Computed values

formula	case	functional	remark	result
gas-phase ion-pair formation e⁻ + MoO2Cl2(NMe3) → MoO2Cl(NMe3)⁺ + Cl⁻ + e⁻	-	r2SCAN-D4//ωB97X-D3(BJ)	not checked against measurements	thermodynamic threshold energy at 0 K 6.77 eV
CH₃ adsorbed on α-quartz SiO₂(0001) with 9.7 × 10¹⁴ geminal silanols per cm²	coverage 0.70 per nm², intact	r2SCAN+rVV10	this method missed its lab check	adsorption energy E_ads (negative = exothermic) -0.18 eV